Simulation summary

compound & symmetry & functional & result \\
\hline
aragonite-type EuCO3 & - & r2SCAN meta-GGA & E_VBM − E_VBM(opposite spin) 4.59 eV; fully spin-polarised energy range at the bottom of the conduction band 0.18 eV \\
hexagonal Pu3Br3F5 & P-62m, #189 & r2SCAN+rVV10 & total magnetic moment per atom 1.45 μB per atom \\
monoclinic LaSbF8 & P2_1/m, #11 & r2SCAN meta-GGA & Sb 5p orbital occupancy per atom 0.8; occupied Sb 5p band centre relative to the VBM -4.64 eV; F 2p orbital occupancy per atom 5.5; occupied F 2p band centre relative to the VBM -2.04 eV \\
dolomite-type SrSn(BO3)2 & R-3 & r2SCAN meta-GGA & ab-plane hole mass 2.9 mₑ; c-axis hole effective mass 9.2 mₑ \\